According to TPSSh, Be3ZnCd2Se3Te3 (P31m) (remark: doubtful: it includes the strain energy of another functional's geometry) has a mixing enthalpy with respect to P3m1 BeCdSeTe and P3m1 BeZnSeTe of -2.040 meV per atom.